First-principles data

Within r2SCAN+rVV10, monoclinic Na2Al2TeS3 (C2) is found to have an electron effective mass perpendicular to the bc plane of 0.26 mₑ, an electron mass parallel to the b-axis of 0.35 mₑ and an electron effective mass along c of 0.47 mₑ.
Within r2SCAN meta-GGA, orthorhombic SrEr2S4 (Pnma) is found to have an electron mass parallel to the b-axis of 0.30 mₑ, an electron effective mass along c of 0.66 mₑ and an electron effective mass m_e* along the a direction of 1.0 mₑ.
orthorhombic Pb15TiO17 (Pmm2) was studied in r2SCAN+rVV10, where its electron effective mass m_e* along the a direction equals 0.33 mₑ, its electron effective mass along c equals 0.43 mₑ and its electron mass parallel to the b-axis equals 8.5 mₑ.
orthorhombic Zn2I3Br (Pmm2) was studied in r2SCAN+rVV10, where its electron mass parallel to the b-axis equals 0.27 mₑ, its electron effective mass m_e* along the a direction equals 0.27 mₑ and its electron effective mass along c equals 0.32 mₑ.